Compound  System  Method  Remark  Result
bare Ru(0001)  reaction Ni(dmap)2 → C10H23N2NiO2* + H* (by C-H scission; Ni(dmap)2 = bis(1-dimethylamino-2-propoxo)nickel), 1.57 nm² cell  RPBE//r²SCAN+rVV10  r2SCAN+rVV10 missed its lab check on barriers  ΔETS (vs. separated reactants) 0.84 eV
amorphous SiO₂ with 4.1 OH/nm²  reaction AlH3(NMe3) → AlH3* + NMe3 (AlH3(NMe3) = trihydrido(trimethylamine)aluminium) at a full inhibitor layer of (dimethylamino)trimethylsilane (bound by SiMe3(NMe2) + H* → SiC3H9* + C2H7N; 2.8 per nm²), less one molecule per cell,, 1.45 nm² surface unit cell  ωB97M-V//r²SCAN+rVV10  not checked against measurements; from a constrained structure, not a true saddle; one patch of a glass that a learned potential made; the products lie above the transition state; the slab has a lower form  ΔETS (vs. separated reactants) -0.16 eV; inhibitor-induced shift in transition-state energy (inhibited minus uninhibited surface, each at its best site) 0.10 eV
bare W(110)  reaction Hf(NMe2)4 → C8H23HfN4* + H* (by C-H scission; Hf(NMe2)4 = tetrakis(dimethylamido)hafnium) at a full inhibitor layer of FC6H4NH2 (bound by FC6H4NH2 → C6H5NF* + ½ H2; 2.7 per nm²), 1.48 nm² cell  r²SCAN+rVV10  not checked against measurements; other bonds change too  ΔETS (vs. separated reactants) -1.61 eV; inhibitor-induced shift in transition-state energy (inhibited minus uninhibited surface, each at its best site) 2.01 eV
bare TiN(100)  reaction [C4H9S]* + GaCl3 → Cl* + [C4H9S]GaCl2 at a full inhibitor layer of butanethiol (bound by BuSH → C4H9S* + ½ H2; 5.6 per nm²), less one molecule per cell,, 1.78 nm² cell  rev-vdW-DF2//r²SCAN+rVV10  not checked against measurements; from a constrained structure, not a true saddle; the reference layer relaxed to a lower form; the top may be a constrained point on the way into the layer  ΔETS (vs. separated reactants) 0.16 eV
non-crystalline HfO₂ with an areal fluorine density of 6.7 atoms nm⁻²  reaction MoO2Cl2 → MoO2Cl* + Cl* (with one of the surface's O pulled off it and onto the Mo in the product's settled form), 1.19 nm² surface unit cell  ωB97M-V//r²SCAN+rVV10  r2SCAN+rVV10 missed its lab check on barriers; one patch of a glass that a learned potential made; the slab has a lower form  ΔETS (vs. separated reactants) -0.95 eV
bare Cu(111)  reaction RuO4 → RuO3* + O* at a full inhibitor layer of butyltrihydroxysilane (bound by Si(nBu)(OH)3 → SiC4H11O3* + ½ H2; 5.4 per nm²), 1.48 nm² cell  r²SCAN+rVV10  not checked against measurements; a higher saddle may lie on the way; from a constrained structure, not a true saddle; the inhibitors move aside, over an unknown barrier; the reference layer relaxed to a lower form  ΔETS (vs. separated reactants) 1.31 eV; activation barrier from the adsorbed state 1.88 eV; inhibitor-induced shift in transition-state energy (inhibited minus uninhibited surface, each at its best site) 4.12 eV